[MS1] orthorhombic Ta5B2Si (space group Fmmm, #69): density of electronic states g(E) within roughly 0.4 eV on either side of the Fermi level = 0.331 states/eV per atom
[r2SCAN+SOC] hexagonal Sc4InN3 (space group P6_3/mmc, #194), neutral Sc self-interstitial (Sc_i), 48-site supercell: density of electronic states g(E) within roughly 0.4 eV on either side of the Fermi level = 0.279 states/eV per atom